Computed values

an O vacancy near the interface of amorphous HfO2 on amorphous InGa3Zn2O8, 1.0 Å into the amorphous HfO2 from interface 1, at a site bonded to 3 Hf by TASK (remark: one site in one model; includes a wider rearrangement of the stack; a lower structure may be missing; the same calculation in HSE06 missed its lab check) => disproportionation energy U_eff for 2 D^q → D^(q+1) + D^(q−1), q = +1 -0.38 eV